Computed values

r²SCAN+rVV10 predicts that a nonpolar o-phase (Pbcn) ZrO2 (011) film with 8 layers of metal ions and vacuum on both sides (indices defined for lattice constants 5.0, 5.6, 5.2 Å, nothing adsorbed) (remark: not checked against measurements; the Pbcn crystal isn't quite a minimum; the film left that phase as it relaxed, and what it became depends on the search) has a d_1,2 (cation layers numbered from the surface, mean of both surfaces) of 1.474 Å, a d_2,3 (cation layers numbered from the surface, mean of both surfaces) of 1.952 Å, a d_3,4 (cation layers numbered from the surface, mean of both surfaces) of 1.817 Å and a d_4,5 (cation layers numbered from the surface, mean of both surfaces) of 1.728 Å.